Computed values

With transition-state theory on r2SCAN+rVV10 (no better than guessing on published processes), we obtain for the initial uptake of (cyclopentadienyl)tris(dimethylamido)hafnium after the inhibitor pyridine (100 Pa; a layer with a one-molecule gap in each cell wherever it stays) on clean (111) surface of copper in comparison with amorphous SiO<sub>2</sub> bearing 4.1 OH per square nanometer (precursor partial pressure 10 Pa) (remark: this method missed its lab check on sticking probabilities; first steps on ideal surfaces, not a film's selectivity; one patch of a glass that a learned potential made; the slab has a lower form; this approach missed its lab check on selectivity; uptake on Cu(111) is rough) a log10 of the uptake rate ratio of Cu(111) to SiO<sub>2</sub> at 150 °C of -13.5, a log10 of the uptake rate ratio of Cu(111) to SiO<sub>2</sub> at 250 °C of -12.1 and a log10 of the uptake rate ratio of Cu(111) to SiO<sub>2</sub> at 350 °C of -0.8.